When BaGa₂As₂ in #14 is calculated with G0W0 from r2SCAN (with r2SCAN's spin-orbit coupling added), the computed least direct gap by G0W0 with spin-orbit coupling is 1.96 eV and the computed excess of the least direct gap over the band gap by G0W0 with spin-orbit coupling is 0.15 eV.
We ran G0W0 from r2SCAN (with r2SCAN's spin-orbit coupling added) on Pb3(BO3)2 in C2/m and found that its computed least direct gap by G0W0 with spin-orbit coupling is 4.37 eV and its computed excess of the least direct gap over the band gap by G0W0 with spin-orbit coupling is 0.16 eV.